Calculated properties

optB88-vdW predicts that ReWTe4 (Pm, No. 6) has an atomic volume of 27.3 Å³/atom.
PBEsol predicts that AlGa2In3Sb6 (P3m1, No. 156) has a density ρ of 5.417 g/cm3, a mean nearest-neighbour distance of 2.712 Å, a length of lattice vector a of 4.460 Å, a lattice parameter c of 22.09 Å and a mean bond length between the Sb site and its 4 nearest neighbours of 2.743 Å.